We ran ωB97M-V/C-PCM//B3LYP-D4 on aqueous In-N scission with HF as the etching species (In(NH2)2(NH3)-NHIn(NH2)2(NH3) cluster for InN) (3 added explicit waters, c(etchant) = 1 mol/L, via initial addition of the new group to the metal) (remark: this method missed its lab check; the metal has fewer neighbors than in many solids, so may react far more easily than its film; the metal may hold too few waters; ωB97M-V's barriers on metals are below measured ones; forms with a further bridge, which can be much lower, were left out) and found that its activation free energy at 25 °C (largest rise from the reactants or any earlier minimum) is 46.6 kJ/mol and its log10 of the Eyring rate constant per bond (s⁻¹) at 25 °C and 1 M etchant is 4.6.